Simulation summary

Formula & Symmetry & Method & Calculated band gap [eV] \\
\hline
Sc3Ni2Ag & P4/mmm, #123 & HSE06 & 0.00 \\